DFT results

Cu6Zn5Al [C2/m, monoclinic]
functional: HSE06
density of states within about 0.4 eV of the Fermi energy: 0.192 states/eV per atom

Ru4IrNiAl4 [P4mm], neutral Ru vacancy (site 1 of 4), 40-atom cell, from the pure elements
functional: PBEsol
remark: doubtful
energy of formation: 1.43 eV

Ir4Cu [I4/m, tetragonal]
functional: r2SCAN
cell length a: 6.008 Å
c-axis lattice parameter: 3.811 Å

MoCuAl4 [P4/mmm, tetragonal], Mo-site W (WMo), 1 out of 4
functional: HSE06
density of states within about 0.4 eV of the Fermi energy: 0.390 states/eV per atom

Sr3Mg2Au4Ga2 [P-3m1, trigonal], neutral Sr vacancy (VSr) (next to 6 Au, 3 Ga and 3 Mg), 44-atom supercell, referenced to the pure elements
functional: PET-OMat-S (machine-learned potential)
energy of formation: 1.99 eV

SnGe6SeS4Te2 [Imm2, orthorhombic]
functional: r2SCAN
volume per atom: 24.3 A^3/atom

La8Bi2Sb3AsTe2 [P-1, triclinic]
functional: r2SCAN
average bond length from Sb to its 6 closest atoms: 3.255 Å

BaPd2Ga [P63/mmc, hexagonal]
functional: PBEsol
incompressibility: 60 GPa

BaV2CoO8 [P-3, trigonal], (10-10) surface, t_film = 8.9 Å
functional: r2SCAN
net magnetization: 0.42 Bohr magnetons per atom

MgCd6ZnSe8 [I-4m2], S substituting for Se (next to 3 Cd and 1 Mg), 1 in 16
functional: SevenNet-l3i5 (machine-learned potential)
remark: doubtful
ΔE_sub: -0.11 eV

TaGeSb, (100) surface slab, ~7 Å thick, indexed on the ordered crystal's axes
functional: mBEEF
density of states within about 0.2 eV of the Fermi energy: 0.773 states/eV per atom

Co2AgSn4 [R-3m, rhombohedral]
functional: LDA
theoretical band gap Eg: 0.00 eV